Calculations on N at a substitutional site next to the O interstitial in c-Si (charge -1, C1 symmetry, local vibrational mode: the highest of 4, an asymmetric Si-O-Si stretch) with DFT-r2SCAN yield a change in harmonic vibrational frequency upon ¹⁸O labeling of the ¹⁶O atom of the defect of -48.9 1/cm.

With ωB97X-D3(BJ), we obtain for gaseous Fe(CO)3(PH3) (name: tricarbonyl(phosphine)iron) (remark: a ground state's spin is unsure) a distance from the iron centre to a ligand carbon atom of 1.838 Å, a R_Fe–P of 2.299 Å, a smallest C–Fe–C bond angle of 98 °, a ∠(C–Fe–C)_max of 99 °, a minimum C-Fe-P angle of 119 ° and a maximum C-Fe-P angle of 120 °.